Calculated properties

r²SCAN+rVV10 run on TaSb [P-6m2] finished: ρ_calc = 12.09 g cm⁻³, formation energy with respect to competing phases = 221 meV/atom, crystal binding energy relative to isolated atoms = 5.56 eV per atom, electronic DOS g(EF) = 0.14 per eV per atom
r2SCAN run on Zr3Ti3MoSb2 [P-62m] finished: ρ_calc = 6.93 g cm⁻³, crystal binding energy relative to isolated atoms = 5.12 eV per atom, electronic DOS g(EF) = 0.751 per eV per atom
r2SCAN run on Ti2VB4 [Imm2] finished: ρ_calc = 4.89 g cm⁻³, formation energy with respect to competing phases = 8 meV/atom, crystal binding energy relative to isolated atoms = 6.52 eV per atom, electronic DOS g(EF) = 0.33 per eV per atom
r2SCAN run on W3Be2B2 [Imm2] finished: ρ_calc = 13.86 g cm⁻³, formation energy with respect to competing phases = 19 meV/atom, crystal binding energy relative to isolated atoms = 6.61 eV per atom, electronic DOS g(EF) = 0.25 per eV per atom
r2SCAN run on SrGeN2 [P212121] finished: ρ_calc = 5.46 g cm⁻³, crystal binding energy relative to isolated atoms = 4.53 eV per atom
r²SCAN+rVV10 run on NbSe2S2 [P-1] finished: ρ_calc = 4.49 g cm⁻³, formation energy with respect to competing phases = 47 meV/atom, crystal binding energy relative to isolated atoms = 4.35 eV per atom
r²SCAN+rVV10 run on Li5BaAu [P4/mmm] finished: ρ_calc = 3.73 g cm⁻³, formation energy with respect to competing phases = 73 meV/atom, crystal binding energy relative to isolated atoms = 2.17 eV per atom, electronic DOS g(EF) = 0.65 per eV per atom
r²SCAN+rVV10 run on RbSrPSe2S2 [Pnma] finished: ρ_calc = 3.65 g cm⁻³, crystal binding energy relative to isolated atoms = 3.84 eV per atom